Calculations on Fr3CsBrCl3 (space group Amm2) with mBEEF yield a threshold energy for strong absorption (10 per micrometer) of 5.945 eV, a reflectance at 589 nm of 5.330 %, a refractive index at 589 nm of 1.600, an optical constant k at λ = 589 nm of 0.000, a refractive index at 193 nm of 1.947 and an optical constant k at λ = 193 nm of 0.245. With DFT-LDA, we obtain for Br6Ge2Sn (space group C2/m) a threshold energy for strong absorption (10 per micrometer) of 2.898 eV, a reflectance at 589 nm of 24.46 %, a refractive index at 589 nm of 2.957, an optical constant k at λ = 589 nm of 0.039, a refractive index at 193 nm of 0.706 and an optical constant k at λ = 193 nm of 1.877. With HSE06 hybrid DFT, we obtain for O8Si2SnZr (space group I-4) (biaxial ε_∥ = -1.5%, (001) plane) a threshold energy for strong absorption (10 per micrometer) of 5.713 eV, a reflectance at 589 nm of 10.21 %, a refractive index at 589 nm of 1.939, an optical constant k at λ = 589 nm of 0.000, a refractive index at 193 nm of 2.239 and an optical constant k at λ = 193 nm of 0.346. With r2SCAN meta-GGA, we obtain for O3-NaO2Sc ([0001], [1-100] shear strain component = +4.5%) a threshold energy for strong absorption (10 per micrometer) of 5.245 eV, a reflectance at 589 nm of 10.44 %, a refractive index at 589 nm of 1.955, an optical constant k at λ = 589 nm of 0.000, a refractive index at 193 nm of 2.087 and an optical constant k at λ = 193 nm of 0.612. Calculations on MgMoN2 (space group P63mc) with DFT (PBEsol) yield a threshold energy for strong absorption (10 per micrometer) of 1.429 eV, a reflectance at 589 nm of 38.26 %, a refractive index at 589 nm of 4.057, an optical constant k at λ = 589 nm of 0.844, a refractive index at 193 nm of 2.002 and an optical constant k at λ = 193 nm of 2.370. Calculations on CaCu2S4Zr (space group I222) (under 3 GPa) with r2SCAN meta-GGA yield a threshold energy for strong absorption (10 per micrometer) of 1.737 eV, a reflectance at 589 nm of 32.38 %, a refractive index at 589 nm of 3.287, an optical constant k at λ = 589 nm of 1.032, a refractive index at 193 nm of 1.683 and an optical constant k at λ = 193 nm of 1.792. With HSE06 hybrid DFT, we obtain for Ca2Se4Ti (space group Cmmm) a threshold energy for strong absorption (10 per micrometer) of 1.874 eV, a reflectance at 589 nm of 27.30 %, a refractive index at 589 nm of 3.069, an optical constant k at λ = 589 nm of 0.574, a refractive index at 193 nm of 2.212 and an optical constant k at λ = 193 nm of 1.360. Calculations on Al4In2PSb5 (space group P3m1) (at the lattice parameters of In2Ga4PSb5) with HSE06 hybrid DFT yield a threshold energy for strong absorption (10 per micrometer) of 2.556 eV, a reflectance at 589 nm of 33.62 %, a refractive index at 589 nm of 3.749, an optical constant k at λ = 589 nm of 0.196, a refractive index at 193 nm of 1.027 and an optical constant k at λ = 193 nm of 2.492. With HSE03, we obtain for BaLi4Sb2 (space group R-3m) ([0001], [11-20] shear strain component = +4.5%) a threshold energy for strong absorption (10 per micrometer) of 1.894 eV, a reflectance at 589 nm of 36.65 %, a refractive index at 589 nm of 3.766, an optical constant k at λ = 589 nm of 1.032, a refractive index at 193 nm of 0.956 and an optical constant k at λ = 193 nm of 1.897. Calculations on Mg2O4SnZn (space group C2/m) with r2SCAN meta-GGA yield a threshold energy for strong absorption (10 per micrometer) of 1.417 eV, a refractive index at 589 nm of 2.093, an optical constant k at λ = 589 nm of 0.179, a refractive index at 193 nm of 1.885 and an optical constant k at λ = 193 nm of 1.141. Calculations on N (space group Immm) with TASK yield a threshold energy for strong absorption (10 per micrometer) of 10.01 eV, a reflectance at 589 nm of 2.074 %, a refractive index at 589 nm of 1.337, an optical constant k at λ = 589 nm of 0.000, a refractive index at 193 nm of 1.423 and an optical constant k at λ = 193 nm of 0.000. In the lab, N2 (solid) shows a refractive index of 1.22 (at 488 nm, 60 K). Calculations on Br4Cl2Ge3 (space group P-3m1) with r²SCAN+rVV10 yield a threshold energy for strong absorption (10 per micrometer) of 3.403 eV, a reflectance at 589 nm of 20.35 %, a refractive index at 589 nm of 2.644, an optical constant k at λ = 589 nm of 0.000, a refractive index at 193 nm of 1.699 and an optical constant k at λ = 193 nm of 2.260. With r2SCAN meta-GGA, we obtain for CsF6KTe (space group P312) ([0001], [11-20] shear strain component = +1.2%) a threshold energy for strong absorption (10 per micrometer) of 4.649 eV, a reflectance at 589 nm of 4.694 %, a refractive index at 589 nm of 1.553, an optical constant k at λ = 589 nm of 0.000, a refractive index at 193 nm of 1.344 and an optical constant k at λ = 193 nm of 0.001. With DFT (PBEsol), we obtain for GaAlSbAs (space group Pmm2) a threshold energy for strong absorption (10 per micrometer) of 1.613 eV, a reflectance at 589 nm of 40.54 %, a refractive index at 589 nm of 4.199, an optical constant k at λ = 589 nm of 1.103, a refractive index at 193 nm of 0.838 and an optical constant k at λ = 193 nm of 2.387. With rSCAN, we obtain for AlBiO3 (space group R3m) a threshold energy for strong absorption (10 per micrometer) of 3.908 eV, a reflectance at 589 nm of 17.23 %, a refractive index at 589 nm of 2.419, an optical constant k at λ = 589 nm of 0.000, a refractive index at 193 nm of 2.507 and an optical constant k at λ = 193 nm of 1.653. Calculations on Br2GeSeSr4 (space group P2/m) with r²SCAN+D3(BJ) yield a threshold energy for strong absorption (10 per micrometer) of 1.417 eV, a reflectance at 589 nm of 22.51 %, a refractive index at 589 nm of 2.517, an optical constant k at λ = 589 nm of 0.790, a refractive index at 193 nm of 1.883 and an optical constant k at λ = 193 nm of 0.974.